Calculated properties

BaCoRuO₅ (P1̄) by r²SCAN+U -> elastic constant (C45) 8.4 GPa, elastic constant (C46) 9.9 GPa, elastic constant (C56) 4.7 GPa
La₂PtAu₃Ge₄ (P4̄m2) by r2SCAN -> mean Bader charge (La) 1.66 e, mean Bader charge (Pt) -0.99 e, mean Bader charge (Au) -0.94 e, mean Bader charge (Ge) 0.13 e